Computed values

HSE06 (relaxed in HSE06) gives the N dopant at the O site of amorphous In-Zn-O with cation ratio In:Zn = 2:1 (on a fourfold-coordinated O site with In neighbors at 2.07, 2.15, 2.23 and 2.52 Å in the defect-free host) (remark: a learned potential made the glass; not checked against measurements, and a related check on crystals missed; one site in one model) an effective correlation energy U of -0.54 eV.

harmonic transition-state theory on RPBE//rev-vdW-DF2 gives the surface step NbBr5* + SiI3* → NbBr4* + SiBrI3* on the silicon-terminated (10-12) face of NbSi2 (remark: further bonds break past the saddle) a log10 of the forward rate constant in s⁻¹ (200 °C, per site at unit coverages) of -0.7, a log10 of the forward rate constant in s⁻¹ (300 °C, per site at unit coverages) of 1.6, a log10 of the forward rate constant in s⁻¹ (400 °C, per site at unit coverages) of 3.3 and a log10 of the backward rate constant in s⁻¹ (300 °C, per site at unit coverages) of 2.9.